First-principles data

compound, symmetry, theory, result, observed
C15H17N3O2, "P21, #4", r²SCAN+rVV10, electron effective mass at 12° from the normal to the bc plane 2.0 m_e; me* along b 3.3 m_e; me* at 12° from c 3.5 m_e, -
HfU3Cs2O12, "R-3m, #166", r2SCAN, in-plane electron effective mass m*ab 13 m_e, -
TlC4O2F2, "P-1, #2", r2SCAN, electron effective mass at 16° from [111] 0.63 m_e; me* (29° from [100]) 1.9 m_e; electron effective mass at 2° from [11−1] 2.4 m_e, -
TiTl2Sb2Se6, "C2/m, #12", r²SCAN+rVV10, me* (7° from [100]) 2.2 m_e; me* along b 2.2 m_e; effective mass of electrons at an angle of 7° to the normal of the ab plane 14 m_e, -
Ba3V2S7, P63, r²SCAN+rVV10, in-plane electron effective mass m*ab 24 m_e; effective mass of electrons along the crystallographic c axis 2.2 m_e, -
Sc2YK3S6, "C2/m, #12", r2SCAN, me* along b 0.64 m_e; me* (4° from [100]) 0.67 m_e; effective mass of electrons at an angle of 4° to the normal of the ab plane 1.1 m_e, -
GaHgCl3, "P21, #4", r²SCAN+rVV10, me* (10° from [100]) 0.56 m_e; me* along b 0.73 m_e; effective mass of electrons at an angle of 10° to the normal of the ab plane 1.2 m_e, -
Cd(OH)Cl, P63mc, r²SCAN+rVV10, in-plane electron effective mass m*ab 0.33 m_e; effective mass of electrons along the crystallographic c axis 0.32 m_e, -
Ag2AuPS4, Fmm2, r2SCAN, me* along a 0.13 m_e; effective mass of electrons along the crystallographic c axis 0.40 m_e; me* along b 0.61 m_e, -
MnLuF7, "P21/m, #11", r²SCAN+U, me* along a 3.9 m_e; me* along b 4.3 m_e, -
wurtzite InSb, -, r²SCAN+rVV10, in-plane electron effective mass m*ab 0.018 m_e; effective mass of electrons along the crystallographic c axis 0.022 m_e, "InSb (phase not stated): electron mass = 0.0137 m_e (single crystal, 4.2 K, n-type, band-edge mass, average of four samples, corrected for nonparabolicity, Shubnikov-de Haas oscillations), electron mass = 0.01359 m_e (4.6e+13 carriers per cm³, 4.2 K, Faraday effect)"
CuAgLi2S2, "Ibam, #72", r2SCAN, me* along a 0.43 m_e; me* along b 0.52 m_e; effective mass of electrons along the crystallographic c axis 0.57 m_e, -
AuFrBr2Cl, "I4/mmm, #139", r²SCAN+rVV10, in-plane electron effective mass m*ab 0.12 m_e, -
Y2BiFeO7, Imma, r²SCAN+U, me* along a 0.45 m_e; effective mass of electrons along the crystallographic c axis 0.62 m_e; me* along b 0.69 m_e, -
Be2PbBaF8, "C2/m, #12", r2SCAN, me* along b 1.4 m_e; conduction-band effective mass along the bc-plane normal 1.7 m_e; effective mass of electrons along the crystallographic c axis 7.0 m_e, -
MnRbAtO6, "P312, #149", r2SCAN, in-plane electron effective mass m*ab 1.2 m_e; effective mass of electrons along the crystallographic c axis 5.5 m_e, -